Simulation summary

Q: What does LC-ωPBE give for near-interface Ge dangling bond (back bonds: 2 Ge, 1 O) in HfO2 on Ge(001) (0.4 Å into the Ge from interface 2, the lower (001) face of Ge against HfO2, total charge 0, reaction: Ge• + H2O → Ge-OH + H) (remark: one path at one site in one model; the start was held apart, and is no minimum; the released atom ends up bonded, not free; may include a change elsewhere in the stack; more than one step, with one saddle converged; the path dips below its start; not checked against measurements)?
A: The Ea (forward) is 0.79 eV.

Q: What does HSE06+D3(BJ) give for a regular Hf-O bond near the interface of amorphous HfO2 on monolayer MoS2 (1.6 Å into the amorphous HfO2 from interface 1, total charge 0, reaction: Hf-O + H2 → Hf-H + H-O) (remark: one path at one site in one model; not checked against measurements)?
A: The Ea (forward) is 0.54 eV, the ETS − EFS is 0.25 eV and the reaction energy is 0.29 eV.

Q: What does HSE06 give for a Si• dangling bond, back-bonded to O, O and Ge, near the SiO2/Ge(001) interface (1.1 Å into the amorphous SiO2 from interface 2, total charge 0, reaction: Si• + HCl → Si-Cl + H) (remark: one path at one site in one model; not checked against measurements)?
A: The Ea (forward) is 0.27 eV.

Task: estimate the r2SCAN+rVV10 result for a Si dangling bond (backed by three Si) near the interface of HfO2 on Si(001) (0.7 Å into the Si from interface 2, the lower (001) face of Si against HfO2, total charge 0, reaction: Si-F + H2O → Si-OH + HF) (remark: one path at one site in one model; an end point may not be fully relaxed; more than one step, with one saddle converged; the path dips below its start; not checked against measurements).
Answer: Ea (forward) 0.84 eV

Task: estimate the r2SCAN+rVV10 result for a normal Hf-O bond at the orthorhombic HfO2(100)/amorphous SiO2 interface (0.6 Å into the orthorhombic HfO2 from interface 1, total charge 0, reaction: Hf-O + H2O → Hf-OH + H-O) (remark: one path at one site in one model; a route with other bond changes is lower; not checked against measurements).
Answer: Ea (forward) 1.04 eV and ETS − EFS 0.73 eV

Q: What does HSE06 give for a Ga dangling bond (backed by three N) near the interface of SiO2 on the polar faces of Al0.25Ga0.75N (0.6 Å into the Al0.25Ga0.75N from interface 1, the metal face, (0001), of Al0.25Ga0.75N against SiO2, total charge 0, reaction: Ga• + H2O → Ga-OH + H) (remark: one path at one site in one model; the released atom ends up bonded, not free; not checked against measurements)?
A: The Ea (forward) is 1.85 eV.

Task: estimate the r2SCAN result for V_O near the SiO2/relaxed Si0.25Ge0.75(001) interface (5.4 Å into the amorphous SiO2 from interface 1, total charge 0, reaction: Si-Si + H2 → Si-H + H-Si) (remark: one path at one site in one model; may include a change elsewhere in the stack; not checked against measurements).
Answer: Ea (forward) 2.14 eV, ETS − EFS 3.20 eV and reaction energy -1.06 eV

Task: estimate the r2SCAN+rVV10 result for a near-interface Si dangling bond with two O and one Si back-bonds at SiO2 on Si(001) (model 2) (0.9 Å into the amorphous SiO2 from interface 1, total charge 0, reaction: Si-Cl + H2O → Si-OH + HCl) (remark: one path at one site in one model; not checked against measurements).
Answer: Ea (forward) 1.42 eV, ETS − EFS 1.63 eV and reaction energy -0.21 eV

Task: estimate the r2SCAN result for an Ga3≡N• dangling bond near the SiO2/polar GaN interfaces (0.8 Å into the GaN from interface 2, the N face, (000-1), of GaN against SiO2, total charge 0, reaction: N-H + H′2 → N-H′ + HH′) (remark: one path at one site in one model; not checked against measurements).
Answer: Ea (forward) 2.13 eV, ETS − EFS 2.13 eV and reaction energy 0.00 eV